First-principles data

Calculations on gaseous Zr(C13H14)(OMe)(Me) (C13H14 has SMILES CC(C)(c1ccc[cH-]1)c1ccc[cH-]1) (from the crystal with space group P21/c, 4 formula units per primitive cell) with rev-vdW-DF2 yield a lowest harmonic wavenumber of 13 cm-1.